Calculated properties

Compound, Space group, Case, Method, Remark, Result
Al3Ga3P2Sb4, P3m1, -, N12, -, formation energy from the elements -0.09 eV per atom
V3Cr2, Fmmm, -, PET-OMat-S (machine-learned potential), -, V/N 12.6 Å^3/atom
P4Pt4Zr3, I-42m, -, DFT (PBEsol), -, effective mass of electrons 0.22 m0
BiS5SbSn2, R3m, -, rVV10, -, unit cell dimension a 4.050 Å; length of lattice vector c 50.59 Å; D_calc 5.050 g/cm3; average nearest-neighbor distance 2.756 Å
Se2TeZn3, P3m1, -, DFT (PBEsol), -, effective mass of electrons 0.09 m0
AgGaMg2Te4, I-42m, -, DFT-LDA, -, elastic stiffness constant C13 38.90 GPa; elastic stiffness constant C33 57.65 GPa; elastic stiffness constant C44 18.83 GPa; Poisson's ratio ν_H in the Hill approximation 0.354; longitudinal wave speed c_L in a polycrystal 3.613 km/s; isotropic aggregate V_S 1.715 km/s
AgBr5Li4, R3m, -, vdW-DF-cx, -, V/N 26.8 Å^3/atom
GeRuZr2, P21/m, -, HSE06 hybrid DFT, -, average DOS within approximately ±0.2 eV of the Fermi level 0.254 states/eV per atom
Al4Ru2Sc3Ti3, I4/mmm, under +6.75% shear between [100] and [001], HISS, -, calculated energy gap 0.00 eV
ZrTiAu, I4mm, -, r2SCAN meta-GGA, -, V/N 19.0 Å^3/atom
K4Rb4SSe3, Pm, -, HSE06 hybrid DFT, -, calculated energy gap 2.91 eV
S3SeTe4Zn8, P3m1, -, LC-ωPBE, -, calculated energy gap 5.96 eV
Nb4Ta3, I4/mmm, (001) in-plane biaxial strain of -2.4%, r2SCAN meta-GGA, without LO-TO splitting, highest optical phonon frequency at Γ 209 cm^-1
Al2AsIn2P3, P3m1, -, PET-MAD-S 1.6+D3(BJ) (machine-learned potential), without LO-TO splitting, highest optical phonon frequency at Γ 445 cm^-1
Ga2Na2SSe3, C2, -, DFT (PBEsol), -, V/N 25.1 Å^3/atom
CNTa2V2, P-3m1, -, PET-MAD-S 1.6 (machine-learned potential), without LO-TO splitting, highest optical phonon frequency at Γ 651 cm^-1